First-principles data

the reaction N2H4* → 2 NH2* on Ru(10-15) precovered with 8.9 O per nm², 1.35 nm² cell by RPBE//rev-vdW-DF2 (remark: the layer rearranges into a higher form than its reference, and a lower one may exist; the search may have missed a lower arrangement of the layer; any barrier to entering the layer is left out) -> energy of the transition state relative to the gas-phase reactant -0.54 eV
Si(100)-2×1 with the dangling bond of every dimer atom saturated by one Cl, etch step (*Si)2(*SiCl)SiCl + ClF(g) → (*Si)2SiClF + *SiCl2 (ClF breaking the Si-Si dimer bond), 1.18 nm² cell by transition-state theory on r²SCAN+rVV10 (remark: this method missed its lab check on barriers; a lower path may exist; for an etchant aimed at that atom, though a free one may go elsewhere) -> log10 of the rate of crossing the barrier in s⁻¹ (from the gas at 1 Torr, per free site, 25 °C) -4.1, log10 of the rate of crossing the barrier in s⁻¹ (from the gas at 1 Torr, per free site, 250 °C) -1.3, log10 of the rate of crossing the barrier in s⁻¹ (from the gas at 1 Torr, per free site, 600 °C) 0.3, log10 of the rate constant of crossing the barrier in s⁻¹ (from the adsorbed state, 25 °C) 2.9, log10 of the rate constant of crossing the barrier in s⁻¹ (from the adsorbed state, 250 °C) 6.8
gas-phase formation of Re(C2H5)F5 and Al(C2H5)2F from ReF6 and Al(C2H5)3 via ligand exchange by PBE0-D3(BJ)//ωB97X-D3(BJ) (remark: not checked against measurements; strong spin-orbit coupling is left out) -> activation enthalpy at 298 K (from separated reactants, doublet path) 5.8 kJ/mol
amorphous oxide of In and Zn in the atomic ratio 5:1, O atom (bonded to 3 In and 1 Zn; 2.25 Å from the defect) at interstitial H (charge -1; as H on metal; nearest metals In at 1.7 Å, In at 2.5 Å, In at 3.1 Å, In at 3.3 Å and In at 3.4 Å) by r2SCAN (remark: not checked against measurements; a learned potential made the glass; usually not the lowest form at this charge; includes a lasting rearrangement of the glass; without the cell's charged background, about 0.2 eV higher per unit of positive charge; with the core hole its sign may differ) -> initial-state O 1s binding-energy shift (relative to its element's mean in the defect-free film) -0.26 eV, initial-state O 1s binding-energy shift (relative to the same atom without the defect) -0.10 eV
gaseous TiCl4(NCMe), name: (acetonitrile)tetrachlorotitanium by PBE0-D3(BJ)//ωB97X-D3(BJ) (remark: not checked against measurements; the ion may have a lower form) -> adiabatic electron affinity (the anion is in loosely held pieces) 2.90 eV
vanadium-doped silicon (Fd-3m) with a substitutional dopant concentration of 7.7×10²⁰ cm⁻³ (1.56 at.%), periodic array of neutral dopants, at the undoped r2SCAN lattice by r2SCAN (remark: not checked against measurements) -> calculated change in the band gap from the dopants' lattice strain alone 0.009 eV
freestanding Hf0.5Zr0.5O2 membrane with (211) faces and 5 cation layers, derived from the antipolar orthorhombic Pbca polymorph, indexed on a 10.0 × 5.2 × 5.1 Å cell, Hf and Zr in alternate planes, with 4 × (O replaced by NH) on each face per 90 Å² cell by r²SCAN+rVV10 (remark: not checked against measurements) -> surface energy (mean of both faces, relative to the crystal and free NH3 and H2O at 0 K) 2.31 J/m2, energy relative to the bulk monoclinic (P21/c) phase and free NH3 and H2O at 0 K 671.1 meV per cation, energy of the crystal that it was cut from relative to the bulk monoclinic (P21/c) phase 21.6 meV per cation, energy change from the bare film (per O replaced by NH, taking up NH3 and giving off H2O, negative if favorable) 1.054 eV
aqueous cleavage of the Si-C bond of SiF3-CH2SiH3 (a cluster model of SiC or SiCO) by water (helped by ethylenediamine), 3 further explicit waters, etchant at 1 mol/L, associative path by LC-ωPBE-D3(BJ)/SMD//B3LYP-D4 (remark: this method missed its lab check) -> Gibbs energy of the product complex relative to the separated reactants (25 °C) -119.6 kJ/mol
rearranged form of amorphous Al2O3 with F, then modified (O replaced by 2 F: 5.4 per nm²), recoil ejection of AlF from the surface, kick along the outward normal to the group AlF as a whole with ligands that it shared with its neighbours, which has 1 Al-O, 3 Al-F and 1 F-Al bonds to the surface and whose Al lies 2.14 Å below the highest atom, 1.11 nm² cell at 0 K by r2SCAN (remark: a learned potential made the glass) -> mean Bader charge of the Al bonded to it (before the kick) 2.52 e, mean Bader charge of the F bonded to it (before the kick) -0.87 e, mean Bader charge of the O bonded to it (before the kick) -1.62 e
amorphous oxide of Ga and Zn in the atomic ratio 2:1, Ga atom (neighbours O at 1.81, 1.84, 1.84 and 1.89 Å; nearest metal Zn at 2.87 Å; 3.58 Å from the defect) at interstitial H (charge +1; as a hydroxyl; nearest metals Zn at 2.4 Å, Ga at 2.4 Å, Ga at 2.6 Å, Zn at 2.6 Å and Ga at 2.8 Å) by r2SCAN (remark: such values missed their lab check; a learned potential made the glass; includes a lasting rearrangement of the glass) -> quadrupole coupling C_Q of ⁷¹Ga 18.5 MHz, field-gradient asymmetry η 0.12
α-cristobalite SiO2(101) with 4.9 single silanols per nm², surface O atom (bonded to Si, and to Si of the adsorbate; level with the adsorbate-free surface's top heavy atom) beside the adsorbed product of the step O-SiH(NMe2)2* + O3 → O-SiH(NMe2)(NMeCH2-OOOH)* (earlier: SiH(NMe2)3 binds at O-H and loses NMe2 as HNMe2), coverage 0.61 per nm² by HSE06 ΔSCF on r²SCAN+rVV10 geometries (remark: its lab check passed, but had no case like this; the product may have lower forms) -> core-level O 1s binding energy (from the vacuum level of the adsorbate-free surface, calibrated to one measured line) 537.73 eV, core-level O 1s binding-energy shift (relative to the substrate's own line) -0.22 eV
splitting of the Ge–N bond of GeF3-NH2 (a molecular model of the oxidised surface of germanium nitride) on reaction with HF in water, 3 further explicit waters, etchant at 1 mol/L, associative path by ωB97M-V/SMD//B3LYP-D4 (remark: this method missed its lab check; no saddle was found, so a constrained structure stands in for it) -> Gibbs energy of the first transition state relative to the separated reactants (Ge-F forms and 2 H transfers, 25 °C) 31.7 kJ/mol
MoSi2 (I4/mmm), V_Mo–B complex, B next to 4 Si and 3 Mo by r2SCAN (remark: rough, from a coarse k-mesh) -> relaxation volume 4.1 Å³
β-ZrF4(-111), ligand transfer F* + Ga(CH3)3 → CH3* + GaF(CH3)2, which hands CH3 to a top Zr atom (originally bonded to 6 F), 1.80 nm² cell by transition-state theory on ωB97M-V//r²SCAN+rVV10 (remark: r2SCAN+rVV10 missed its lab check on barriers; a higher saddle may lie on the way; a lower path may exist; the products lie above the transition state) -> log10 of the rate of crossing the barrier in s⁻¹ (from the gas at 1 Torr, per free site, 150 °C) 0.3, log10 of the rate of crossing the barrier in s⁻¹ (from the gas at 1 Torr, per free site, 250 °C) 0.1, log10 of the rate of crossing the barrier in s⁻¹ (from the gas at 1 Torr, per free site, 350 °C) -0.1, log10 of the rate constant of crossing the barrier in s⁻¹ (from the adsorbed state, 150 °C) 5.6, log10 of the rate constant of crossing the barrier in s⁻¹ (from the adsorbed state, 250 °C) 6.6, log10 of the rate constant of crossing the barrier in s⁻¹ (from the adsorbed state, 350 °C) 7.3
gaseous Zn(EtCp), name: (ethylcyclopentadienyl)zinc by binary-encounter-Bethe (BEB) theory on G0W0 levels//ωB97X-D3(BJ) (remark: not checked against measurements) -> electron energy at the peak of the ionization cross section 74 eV
BaTiO3–CaTiO3 perovskite superlattice with (111) orientation, 2 and 2 cation planes in turn, stress-free, space group R3, pseudocubic axes a ≤ b ≤ c by PBEsol (remark: not checked against measurements) -> lattice constant a 3.911 Å, lattice constant b 3.911 Å, lattice constant c 3.911 Å, volume per formula unit 59.84 Å³, mean bond angle at the anions that join octahedra 164.5 degrees, largest deviation of a cell angle from 90° 0.2 degrees